ZnSn3O4, sheet | PBEsol | cell parameter a: 4.010 Å | b-axis length: 7.279 Å | mean nearest-neighbour (NN) spacing: 2.086 Å | separation of the outermost nuclei along the surface normal: 2.390 Å | Zn–neighbour distance averaged over the 4 closest atoms: 1.997 Å
CuAu-ordered GaAlAs2 | LDA | cell parameter a: 3.987 Å | c lattice constant: 5.627 Å
WMoS2Se2 (P-6m2), Sb_W center, 25% Sb substitution | PBE+D3(BJ) | cell parameter a: 3.303 Å | c lattice constant: 12.26 Å | ⟨dNN⟩ (dopant site, 6-fold coordination): 2.564 Å | relative variation of the volume per atom: 4.142 %
ilmenite-type MnGeO3 (R-3), Sn substituting for Ge, 1 in 8 | r²SCAN | cell parameter a: 5.063 Å | c lattice constant: 14.38 Å | ⟨dNN⟩ (dopant site, 6-fold coordination): 2.058 Å | relative variation of the volume per atom: 1.977 %